Calculations on a Zn atom (bonded to 4 O; 2.99 Å from the defect) at an O vacancy (charge 0; the missing O was bonded to 1 In, 1 Ga and 1 Zn; nearest metals Ga at 1.5 Å, Zn at 1.7 Å, In at 2.3 Å, Zn at 3.0 Å and Zn at 3.2 Å) in underdense amorphous InGaZnO4 of density 5.24 g/cm³ with r²SCAN (remark: such values missed their lab check; a learned potential made the glass; the structure isn't a minimum in HSE06) yield a ⁶⁷Zn NMR quadrupolar coupling parameter C_Q of -16.5 MHz and an electric field gradient asymmetry parameter of 0.59.